Task: estimate the r2SCAN meta-GGA result for albite (NaAlSi$_{3}$O$_{8}$).
Answer: calculated least direct gap 5.81 eV

Task: estimate the r2SCAN0 result for Sr16WSi7O32 (P1).
Answer: formation energy -3.22 eV/atom

Q: What does r2SCAN+rVV10 give for tetragonal rubidium nickel oxide (Rb$_{2}$NiO$_{2}$) (I4/mmm)?
A: The net magnetic moment is 0.00 μB/atom.

Task: estimate the PBE0 result for triclinic barium lanthanum gold fluoride (Ba$_{3}$La$_{8}$AuF$_{32}$) (P1) (remark: the magnetic order is undecided).
Answer: largest atomic moment 0.55 μB and magnetisation 0.02 T

Measurements on TiO2 (rutile, P42/mnm) find a mean surface energy of 2.2 J/m² (anhydrous surface).
Task: estimate the r2SCAN meta-GGA result for a (021)-oriented TiO$_{2}$-II surface (Pbcn).
Answer: surface energy 1.12 J/m2

Q: What does PET-MAD give for a (101)-oriented zircon-type NbBO$_{4}$ surface?
A: The adsorption energy of whole CH4 by a learned potential, which relaxed the structures is -0.20 eV.

Q: What does r2SCAN+rVV10 give for the (0001) face of rhombohedral magnesium indium telluride (MgIn$_{2}$Te$_{4}$) (R-3m)?
A: The surface energy is 0.12 J/m2.

Task: estimate the r2SCAN meta-GGA result for a (001)-oriented triclinic Fe-Co-Ni compound FeCo$_{4}$Ni$_{7}$ surface (P-1).
Answer: adsorption energy of H2O by r2SCAN -0.54 eV, adsorption energy of NH3 by r2SCAN -0.85 eV and adsorption energy of H2O less that of NH3 by r2SCAN 0.319 eV

Task: estimate the r2SCANh result for monoclinic lithium silver rhodium sulfide (LiAg$_{7}$Rh$_{8}$S$_{16}$) (Cm).
Answer: net magnetic moment 0.00 μB/atom

Task: estimate the r2SCAN meta-GGA result for a (001)-oriented orthorhombic ordered W$_{0.5}$Mo$_{0.5}$C surface (Pmm2).
Answer: surface energy 3.52 J/m2

Q: What does r2SCAN, from the Fermi surface give for Ho3Fe2Ni7 (R-3m)?
A: The mean plasma frequency is 2.02 eV.

Q: What does HSE06 hybrid DFT give for orthorhombic magnesium aluminum chromium sulfide (MgAlCrS$_{4}$) (Imma)?
A: The calculated band gap is 2.81 eV.

Task: estimate the r2SCAN+rVV10 result for tetragonal perovskite SrSnO$_{3}$.
Answer: formation energy -2.56 eV/atom

Task: estimate the r2SCAN+rVV10 result for tetragonal Ba-Ag-In-Sn compound BaAgInSn$_{2}$ (I4mm).
Answer: volume 28.2 Å³/atom

Q: What does r2SCAN meta-GGA give for rhombohedral lanthanum titanium oxide (La$_{4}$Ti$_{3}$O$_{12}$) (R-3)?
A: The depth of the self-trapped electron's level is 1.27 eV and the electron self-trapping energy is 0.50 eV.

Task: estimate the r2SCAN meta-GGA result for NiAs-type PtPb.
Answer: shear modulus 34 GPa and Young's modulus 93 GPa